Calculated properties

Q: What does DFT-PBE give for HoOsB2 [Pnma]?
A: The shear modulus G is 130 GPa and the tensile modulus is 324 GPa.